{"compound": "CaY2P", "space_group": "R-3m, rhombohedral", "method": "r²SCAN", "basal-plane resistivity scaling figure of merit (ρ0λ) [10⁻¹⁶ Ω m²]": 20.60, "ρ0λ along c [10⁻¹⁶ Ω m²]": 55.03}
{"compound": "Al2Se5", "space_group": "I4/m, tetragonal", "system": "+1% biaxial strain in the (001) plane, other dimensions held", "method": "GGA-PBEsol", "lowest optical-branch frequency at the BZ center (negative for an imaginary mode) [cm⁻¹]": 98.76, "mean clamped-ion dielectric constant": 9.916, "static refractive index n(0) averaged over directions": 3.149, "birefringence (ne − no)": -0.776}
{"compound": "La2RuAg", "space_group": "P21/m", "method": "GGA-PBEsol", "bulk elastic modulus [GPa]": 55}
{"compound": "Pd3TeS3Se2", "space_group": "Cm, monoclinic", "method": "r²SCAN", "remark": "without LO-TO splitting", "highest phonon wavenumber at q = 0 (without LO–TO splitting) [cm⁻¹]": 279}
{"compound": "nickel monogermanide", "space_group": "P4/nmm, tetragonal", "system": "-3% biaxial strain in the (110) plane", "method": "HSE", "theoretical energy gap [eV]": 0.00}
{"compound": "RhPSe", "space_group": "P2_13, cubic", "system": "at 10 GPa", "method": "PET-OMat-S (machine-learned potential)", "V/N [Å³ per atom]": 15.7}
{"compound": "MoSnS2Se2", "space_group": "P-6m2, hexagonal", "method": "HSE06+D3(BJ)", "V/N [Å³ per atom]": 20.0}
{"compound": "ScMoSnN", "space_group": "P63mc", "method": "GGA-PBEsol", "electrical resistivity at 300 K [μΩ-cm]": 27.4}
{"compound": "CaZn3W4O16", "space_group": "P2, monoclinic", "method": "PET-OMAD-S+D3(BJ) (machine-learned potential)", "bulk elastic modulus [GPa]": 146}
{"compound": "YNi2GeP", "space_group": "I4mm, tetragonal", "system": "on the lattice of YRu2GeP", "method": "r²SCAN", "theoretical energy gap [eV]": 0.00}
{"compound": "Rh2Co3Ni", "space_group": "C2/m", "system": "+2% uniaxial strain along [001], other dimensions held", "method": "TM", "magnetization M [μB/atom]": 1.27}
{"compound": "InAlP2", "space_group": "I-42d", "system": "+3% biaxial strain in the (001) plane", "method": "HSE", "a-axis length [angstrom]": 5.857, "c-axis lattice parameter [angstrom]": 10.96, "theoretical density [g/cm3]": 3.599, "nearest-neighbor distance averaged over all atoms [angstrom]": 2.441, "smallest first-neighbour distance of indium [angstrom]": 2.576, "longest In–neighbour distance in the first coordination sphere [angstrom]": 2.576}